gaseous AlHCl, name: chlorohydridoaluminium
functional: B2GP-PLYP-D3(BJ)//ωB97X-D3(BJ)
AIE: 7.41 eV